Computed values

| Compound | Space group | System | Method | Remark | Result |
|---|---|---|---|---|---|
| NbRu3RhAl3 | Amm2 | - | HSE06 | - | calculated band gap Eg 0.0 eV |
| LuAuO2 | R-3m | - | PBEsol | doubtful: two programs disagree under PBEsol | directionally averaged hole effective mass (harmonic mean) 0.459 m_e |
| In2N4ScY | P4/mmm, No. 123 | (001) plane strained biaxially by +2.4% | HSE06 | - | calculated band gap Eg 0.6 eV |
| Al4AsP2Sb | Pmm2, No. 25 | - | r2SCAN | - | distance from arsenic to the furthest atom in its first coordination sphere 2.462 Å |
| Na6OTe2 | P-3m1, No. 164 | - | r2SCAN | - | CBM effective mass 0.24 m_e |
| SrCu3Zn2 | P6/mmm | - | r2SCAN | - | volume 17 A^3/atom |
| CoNbSi | F-43m, No. 216 | +3% strain applied along the [111] axis | LDA | - | volume 14 A^3/atom |
| Cu2InAlSe3S | P1 | - | LDA | - | calculated band gap Eg 0.3 eV |